Calculated properties

We ran HSE06 on r2SCAN geometries on an In atom (bonded to 5 O; 3.85 Å from the defect) at an O vacancy (charge 0; the missing O was bonded to 2 In and 2 Zn; nearest metals In at 1.4 Å, Zn at 1.7 Å, In at 2.6 Å, Zn at 2.7 Å and Zn at 3.0 Å) in amorphous In-Zn-O with In:Zn = 1:1 (remark: such values missed their lab check, which had only other elements; a learned potential made the glass; it may ionize in a larger cell) and found that its indium-115 quadrupolar coupling C_Q is 342 MHz.